DFT results

DFT-PBEsol predicts that tetragonal Sc<sub>2</sub>Sr<sub>3</sub>O<sub>5</sub>S (P4/mmm, tetragonal) (+1.5% isotropic strain within the (001) plane) (remark: without LO-TO splitting) has a highest optical phonon frequency at Γ of 735 cm⁻¹. r2SCAN+D3(BJ) gives monoclinic InPS<sub>3</sub> (C2/m, monoclinic) (remark: without LO-TO splitting) a highest optical phonon frequency at Γ of 437 cm⁻¹. DFT-PBEsol gives tetragonal Au<sub>2</sub>YSi<sub>2</sub> (I4/mmm, tetragonal) (remark: without LO-TO splitting) a highest optical phonon frequency at Γ of 488 cm⁻¹. MACE-MPA-0 (machine-learned potential) predicts that cubic Pd<sub>7</sub>Fe (Fm-3m, cubic) (remark: without LO-TO splitting) has a highest optical phonon frequency at Γ of 232 cm⁻¹.